Computed values

zinc-blende GeSi (space group F-43m), Na on Ge's site by G₀W₀@r²SCAN + r²SCAN relaxation energies (remark: not converged with the cell's size; not checked against measurements) → (-/2-) charge transition level above the VBM 0.87 eV
In2O3 (space group Ia-3) with 6.25% of the In atoms replaced by Tl (1.9×10²¹ cm⁻³), periodically repeated neutral dopants, site with 6 O neighbors and point symmetry 2, r2SCAN lattice constants of the pristine host, no SOC by TASK on r²SCAN geometries (remark: not checked against measurements) → computed EC − EV of the undoped host 2.665 eV